First-principles data

formula; space group; case; theory; remark; result
amorphous InGaZnO4 with a low mass density of 4.75 g cm⁻³; -; "O atom (bonded to 2 In and 1 Zn; 3.37 Å from the defect) at interstitial H (charge -1; as H on metal; nearest metals Zn at 1.7 Å, In at 1.9 Å, In at 3.4 Å, Zn at 3.5 Å and Ga at 3.5 Å)"; HSE06 on r2SCAN geometries; "such values missed their lab check; a learned potential made the glass; usually not the lowest form at this charge; includes a lasting rearrangement of the glass"; ¹⁷O quadrupole coupling constant (C_Q) 3.28 MHz
the reaction CH2CHCH(CH2)O* → CH2CHCHCH2* + O* on Mo(110); -; -; harmonic transition-state theory on rev-vdW-DF2; this method missed its lab check on barriers; "log10(kf/s⁻¹) at 200 °C 12.5; log10(kf/s⁻¹) at 300 °C 12.6; log10(kf/s⁻¹) at 400 °C 12.7; lg(k_rev/s⁻¹) at 300 °C, site-normalised, unit coverages -5.0"
(OH + H)/Si(100)-(2×1) (one pair per dimer, all OH on one side of the row); -; "C atom (bonded to 3 H and C; one of 3 alike) of intact adsorbed AlEt3, coverage 0.85 per nm²"; r2SCAN+rVV10; -; "C-H bond distance 1.09 Å; d_C-C 1.54 Å; vertical position with respect to the top non-H surface atom prior to adsorption 2.4 Å"
Ta (tantalum metal); Im-3m; random substitution of tantalum by aluminum, 6.0 per 100 lattice sites, atoms at rest, averaged over directions; r2SCAN + Kubo-Greenwood on PBEsol geometries; not checked against measurements; "ρ_res 31.5 micro-ohm cm; ratio of residual resistivity ρ0 to defect content 5.2 μΩ cm per % of sites"
α-quartz SiO2; P3221; Mg on Si's site next to Sn on Si's site, net spin 2 μB at charge +2 and 1 μB at charge +1, in a metastable form at charge +1; DD-r2SCAN; "it has rearranged away from the named sites; the same atoms are lower as another defect; such values missed their lab check"; "Eem^vert (e⁻ capture, initial q = +2) 6.64 eV; optical ionization energy (vertical) for electron detrapping from charge +1 10.06 eV; vertical photoluminescence energy for hole capture at charge +1 0.52 eV; vertical photoionization energy for hole emission from charge state +2 3.94 eV"
Hf(HCl)(NH)Cl2 on the mixed hafnium/nitrogen-terminated HfN (100) surface; -; -; RPBE//rev-vdW-DF2; the same calculation in rev-vdW-DF2 missed its lab check; ΔEf [Hf(s), HCl(g), NH3(g), H2(g) reference] -4.48 eV
elementary step CH3CH(CH3)NCCHN* → CH3C(CH3)NCCHN* + H* at the Co/Si-terminated (100) surface of CoSi; -; -; RPBE//rev-vdW-DF2; -; ETS − EIS, with the adsorbed reactant as initial state 1.20 eV
β-Si3N4(0001) surface terminated with 6.0 OH nm⁻² and 6.0 NH nm⁻²; -; "H2O adsorbed on a full inhibitor layer of (dimethylamino)trimethylsilane (bound by SiMe3(NMe2) + H* → SiC3H9* + C2H7N; 2.0 per nm²), 1.50 nm² cell"; ωB97M-V//r2SCAN+rVV10; "r2SCAN+rVV10 missed its lab check on layers' densities and losses; the slab has a lower form"; energy change on adsorption of the intact molecule (negative if bound) -0.40 eV
amorphous InGaZnO_x (In/Ga/Zn molar ratio 10/1/1); -; "O atom (bonded to 4 In; 3.41 Å from the defect) at interstitial H (charge -1; as a hydroxyl; nearest metals Zn at 2.5 Å, In at 2.6 Å, In at 2.6 Å, In at 3.0 Å and In at 3.3 Å)"; DFT-r2SCAN; "such values missed their lab check; a learned potential made the glass; it may ionize in a larger cell; metals trap two of the electrons, and in HSE06 such forms are almost never as stable as charge +1"; "¹⁷O quadrupole coupling constant (C_Q) -1.94 MHz; quadrupole asymmetry parameter η 0.55"
Cl atom transfer from adsorbed SiBrCl2 to the Si-terminated TaSi2(10-12) surface, leaving SiBrCl*; -; -; r2SCAN+rVV10//rev-vdW-DF2; the same calculation in rev-vdW-DF2 missed its lab check; ETS − EIS, with the adsorbed reactant as initial state 0.09 eV
ruthenium (0001) surface, bare before adsorption, with 7.9 × 10¹⁴ F atoms/cm² adsorbed; -; removal of one surface atom as RuF(g), 0.76 nm² cell; r2SCAN+rVV10; "not checked against measurements; an upper bound"; lowest removal energy found among the sites, with any ligands supplied by the surface 6.99 eV
layered hexagonal (held flat) AlN with Ga on 66.7% of the cation sites; -; stress-free, one quasi-random Ga32Al16N48 cell; HSE06 on r2SCAN+rVV10 geometries; not checked against measurements; ΔE relative to wurtzite 433.7 meV per formula unit
dissociation of adsorbed cyclo[CCHCH2CHCHCH] into cyclo[CCHCHCHCHCH]* and H* on Co(0001); -; -; optB88-vdW//rev-vdW-DF2; the same calculation in rev-vdW-DF2 missed its lab check; ETS − EIS, with the adsorbed reactant as initial state 0.76 eV
I* adlayer on a tetragonal MoSi2(110) slab (Mo/Si termination); -; 1.25 nm² cell; optB88-vdW//rev-vdW-DF2; not checked against measurements; "adlayer formation energy per adsorbate at 5.6/nm², with gas-phase I2 as the reference state -1.83 eV; adlayer formation energy per adsorbate at 6.4/nm², with gas-phase I2 as the reference state -1.60 eV; adlayer formation energy per adsorbate at 7.2/nm², with gas-phase I2 as the reference state -1.47 eV"
monoclinic HfO2; P21/c; Ti on Hf's site next to a vacancy of O, charge +1, spin 1/2, on the O site with 3 Hf at a mean 2.08 Å, about C1 symmetry, nucleus: O with 1 Ti at 1.96 Å and 2 Hf at 2.09 to 2.15 Å, 1.96 Å from the atom with the most spin; DFT-HSE06; -; "a_iso(¹⁷O) 5.01 MHz; anisotropic ¹⁷O hyperfine coupling constant b (A∥ = a + 2b) -1.79 MHz; CQ(¹⁷O) -1.30 MHz; η 0.86; net spin within the atom's Voronoi cell 0.000 electrons; net s-electron spin within the atom's projector augmented-wave sphere -0.001 electrons"
Si vacancy close to the interface of a Si0.5Ge0.5 epilayer pseudomorphically strained to Si(001); -; 4.9 Å into the Si0.5Ge0.5 from interface 1, at a site bonded to 2 Ge + 2 Si; DFT-HSE06; "one site in one model; shallow levels aren't counted"; "q(EF = E_VBM), Si0.5Ge0.5 0.00 e; charge state with the lowest formation energy for EF at the CBM of Si0.5Ge0.5 -2 e"
a-Al2O3 with OH coverage of 7.2 nm⁻²; -; "surface Al atom (bonded to 5 O, and to O of the adsorbate; 2.0 Å below the adsorbate-free surface's top heavy atom) beside intact adsorbed iPrOH, coverage 0.90 per nm²"; PBEsol ΔSCF on r2SCAN+rVV10 geometries; "one small patch, and a learned potential made the glass; the surface is metastable, as it has a lower form"; Al 2p3/2 binding energy shift relative to the substrate peak 0.67 eV
HfP2 (hafnium diphosphide); Pnma; r2SCAN structure, axes b < a < c; r2SCAN + Boltzmann transport with a constant relaxation time; "this method missed its lab check on Hall coefficients for a constant mean free path; the mean Hall coefficient's sign depends on the scattering that is assumed; so anisotropic that a polycrystal's value can lie far from the mean"; "initial slope dρ_H/dB of the ordinary Hall resistivity for B ∥ a at 295 K (negative if electron-like) 36.3 ×10⁻¹⁰ m³/C; weak-field ordinary Hall coefficient at 295 K with the magnetic field along the b axis -27.0 ×10⁻¹⁰ m³/C; initial slope dρ_H/dB of the ordinary Hall resistivity at 295 K for B ∥ c (negative if electron-like) 8.65 ×10⁻¹⁰ m³/C; low-field ordinary Hall constant at 295 K, averaged over field directions (positive if hole-like) 5.97 ×10⁻¹⁰ m³/C"
a-MoO3 with 4.1 OH/nm² (Mo native oxide model); -; "reaction O-H* + Hf(NMe2)4 → O-Hf(NMe2)3* + HNMe2 (Hf(NMe2)4 = tetrakis(dimethylamido)hafnium) at a full inhibitor layer of acetic acid (bound by AcOH + OH* → C2H3O2* + H2O; 4.1 per nm²), less one molecule per cell,, 1.46 nm² cell, gas at 10 Pa"; transition-state theory on r2SCAN+rVV10; "not checked against measurements; a structure isn't fully relaxed; from a constrained structure, not a true saddle; its electronic state is in doubt; one patch of a glass that a learned potential made; the reference layer relaxed to a lower form; the true top may be higher; with estimated vibrations"; "Arrhenius activation energy referenced to the adsorbed state at 250 °C 0.22 eV; log10(ν / s⁻¹) of the reaction out of the adsorbed state at 250 °C 13.1; log10[k(250 °C)/s⁻¹] for the adsorbed precursor state reacting 11.0"
gas-phase dissociative ionization e⁻ + SeH(OiPr) → Se(OiPr)⁺ + H + 2 e⁻; -; -; r2SCAN-D4//ωB97X-D3(BJ); not checked against measurements; Eth (thermochemical, 0 K) 11.11 eV
Al(C2H5)F2(ads) → AlF2(ads) + C2H5(ads) on RuAl(100) with Al termination; -; -; harmonic transition-state theory on r2SCAN+rVV10//rev-vdW-DF2; the same calculation in rev-vdW-DF2 missed its lab check on barriers; "log10(kf/s⁻¹) at 200 °C -3.9; log10(kf/s⁻¹) at 300 °C -0.9; log10(kf/s⁻¹) at 400 °C 1.2; lg(k_rev/s⁻¹) at 300 °C, site-normalised, unit coverages 8.4; log10 of the probability of reaction per surface impingement from the gas at 300 °C 0.0"
amorphous In-Ga oxide (In:Ga = 1:1); -; "O atom (bonded to 3 In and 1 Ga; 2.89 Å from the defect) at an O vacancy holding one H (charge +1; as H on metal; the missing O was bonded to 3 In; nearest metals In at 2.0 Å, In at 2.2 Å, In at 2.5 Å, Ga at 3.4 Å and In at 3.4 Å)"; LAK on r2SCAN geometries; "such values missed their lab check; a learned potential made the glass"; ¹⁷O quadrupole coupling constant (C_Q) 0.69 MHz
SiH2SiH2* dissociation to 2 SiH2* on the Si termination of NiSi2(111); -; -; RPBE//rev-vdW-DF2; -; ETS − EIS, with the adsorbed reactant as initial state 1.13 eV
native oxide of tungsten, modeled as amorphous WO3 with 4.1 OH per nm²; -; "H2 adsorbed on a full inhibitor layer of (dimethylamino)trimethylsilane (bound by SiMe3(NMe2) + H* → SiC3H9* + C2H7N; 2.7 per nm²), 1.46 nm² cell"; optB88-vdW//r2SCAN+rVV10; "r2SCAN+rVV10 missed its lab check on layers' densities and losses; one patch of a glass that a learned potential made"; energy change on adsorption of the intact molecule (negative if bound) -0.11 eV
cubic yttria; Ia-3; F_i migration, path: the lowest for long-range travel, charge -1; DFT-r2SCAN; not checked against measurements; migration energy 1.89 eV
B- and P-doped silica glass with B:P:Si = 3:2:14 (simulated as Si28B6P4O75); -; reaction Si-O + H2 → Si-H + H-O of one molecule with one Si-O bond, at one 1.62 Å bond picked as typical, with the attacked Si bonded to 4 O, and the leaving O to 2 Si at an angle of 143° to the bond; rev-vdW-DF2 on r2SCAN+rVV10 geometries; "barely checked against measurements; the glass is a bond-switching model; probably about 0.2 eV too low, to judge by coupled cluster on molecules; a higher saddle may lie on the way"; "barrier height ΔE‡ relative to the infinitely separated molecule and glass 2.68 eV; Ea (from the molecule's lowest state next to the bond) 2.64 eV"